Calculated properties

We ran PBEsol ΔSCF on r2SCAN+rVV10 geometries on a C atom (in C2H6N; bonded to 3 H and N; one of 2 alike) of the adsorbed product of the step SiMe3* → SiMe2* + Me* (earlier: SiMe3(NMe2) dissociates at its bond to NMe2) on bare Cu(111) (coverage 1.14 per nm²) (remark: not checked against measurements; the product may have lower forms) and found that its core-level C 1s binding-energy shift (relative to C bonded to 3 H and N in gaseous SiMe3(NMe2), after adding the adsorbate-free surface's work function) is -1.20 eV.
We ran PBEsol + Kubo-Greenwood on Mo₃₅Al₆₅ (amorphous) (rapidly cooled from the melt, vibrations excluded) (remark: the same calculation in r2SCAN missed its lab check on glasses; a learned potential made the glass) and found that its residual resistivity is 242 μΩ cm.
We ran CCSD(T)//ωB97X-D3(BJ) on e + GeCl₂(NH₂)₂ → NH₂ + GeCl₂(NH₂)+ + 2e (dissociative ionization, gas phase) (remark: not checked against measurements) and found that its thermochemical threshold energy at 0 K is 11.34 eV.
We ran DD-PBE0 on HSE06 geometries on tin incorporated on the zirconium sublattice in monoclinic zirconia (charge +1, spin 1/2, about C1 symmetry, nucleus: O with 3 Zr at 2.04 to 2.18 Å, 2.87 Å from the atom with the most spin) and found that its isotropic ¹⁷O hyperfine coupling a is -5.26 MHz, its axial ¹⁷O hyperfine coupling b (A∥ = a + 2b) is -7.42 MHz, its quadrupole coupling eQVzz/h of ¹⁷O is -1.16 MHz and its net spin on the atom (in its Voronoi cell) is 0.043 electrons.
We ran transition-state theory on HSE06-D3(BJ)//r2SCAN+rVV10 on the reaction O-H* + O-GaMe2* → (O)2GaMe* + CH4 (later ligand exchange; following O-H* + GaMe3 → O-GaMe2* + CH4; the grafted Ga is bonded to one O and one OH of the surface) on amorphous SiO₂ with 4.1×10¹⁴ OH/cm² (lateral cell area of 1.45 nm²) (remark: r2SCAN+rVV10 missed its lab check on barriers; one patch of a glass that a learned potential made) and found that its log10 of the rate constant of crossing the barrier in s⁻¹ (100 °C) is -3.1, its log10 of the rate constant of crossing the barrier in s⁻¹ (200 °C) is 0.2, its log10 of the rate constant of crossing the barrier in s⁻¹ (300 °C) is 2.5 and its log10 of the rate constant of crossing the barrier in s⁻¹ (400 °C) is 4.0.
We ran HSE06 on r2SCAN geometries on an In atom (neighbours O at 2.08, 2.12, 2.14 and 2.29 Å; nearest metal Ga at 2.99 Å; 1.94 Å from the defect) with the most spin in its sphere at an O vacancy (charge +1; the missing O was bonded to 3 In and 1 Zn; nearest metals In at 1.9 Å, In at 2.1 Å, In at 2.7 Å, Zn at 2.7 Å and In at 3.6 Å) in a-InGaZnO (In:Ga:Zn = 5:1:3) (remark: not checked against measurements; a learned potential made the glass; it may ionize in a larger cell; this method's Ga and In couplings were 30 to 70% too small in two measured radicals; the isotropic part lacks core polarization; this form is never the stable one in HSE06) and found that its isotropic ¹¹⁵In hyperfine coupling is 2534 MHz, its principal ¹¹⁵In hyperfine value (smallest in size) is 2454 MHz, its principal ¹¹⁵In hyperfine value (middle in size) is 2456 MHz and its principal ¹¹⁵In hyperfine value (largest in size) is 2692 MHz.
When an O atom (bonded to 2 In and 2 Ga; 3.39 Å from the defect) at an O vacancy (charge 0; the missing O was bonded to 2 In and 1 Ga; nearest metals In at 1.5 Å, In at 2.0 Å, Ga at 2.9 Å, Ga at 3.2 Å and In at 3.2 Å) in low-density non-crystalline InGaZnO₄ (mass density 5.53 g/cm³) is calculated with LAK on r2SCAN geometries (remark: such values missed their lab check; a learned potential made the glass; the sign means little, as η is near 1), the quadrupole coupling C_Q of ¹⁷O is -2.64 MHz.
We ran rev-vdW-DF2 on the elementary step CHNH* → CNH* + H* at the Ni/Si-terminated (111) surface of NiSi (remark: this method missed its lab check) and found that its activation barrier from the adsorbed reactant is 1.57 eV.
When the gas-phase formation of Nb(SiH₃)Br₄ and HBr from NbBr₅ and SiH₄ by silylation is calculated with ωB97M-V//ωB97X-D3(BJ), the Eckart tunneling factor at the highest transition state (100 °C) is 1, the Eckart tunneling factor at the highest transition state (200 °C) is 1, the Eckart tunneling factor at the highest transition state (300 °C) is 1 and the Eckart tunneling factor at the highest transition state (400 °C) is 1.
We ran ωB97M-V//r2SCAN+rVV10 on the reaction Zn* + 2 F* + CH4(g) → Zn vacancy + ZnF(CH3)(g) + HF(g) at a top Zn atom (originally bonded to 5 F) on ZnF2(110) (1.65 nm² cell) (remark: r2SCAN+rVV10 missed its lab check on which materials etch) and found that its overall reaction energy per atom removed is 4.44 eV.
When In-doped zinc-blende Al₀.₈₃Sc₀.₁₇N (2.08% of cations replaced) (fully relaxed Al₃₉Sc₈InN₄₈ supercell, one special quasi-random structure) is calculated with DFT (LDA) (remark: not checked against measurements), the lattice constant a is 4.431 Å.
When the fcc Ir(111)/NaCl-type ZrN(001) (4 atomic layers)/fcc Ir(111) stack (lowest layer named first, shared in-plane supercell holding 5:3:5 surface cells, peak strain 1.8%, angle between close-packed rows across the lower interface 14°, across the upper 14°, metal on both sides oriented alike) is calculated with r2SCAN + Landauer transport (remark: this method missed its lab check on sharp joins of pure metals; an idealized interface), the specific resistance is 23.0 fΩ m², the mean electron reflection probability is 97.8 % and the Landauer conductance per area is 0.04246 ×10¹⁵ S/m².